DFT results

r²SCAN+U predicts that Ca2YMoO6 (No. 12) has a mean Bader charge (Ca) of 1.60 e, a mean Bader charge (Y) of 2.20 e, a mean Bader charge (Mo) of 2.68 e and a mean Bader charge (O) of -1.35 e.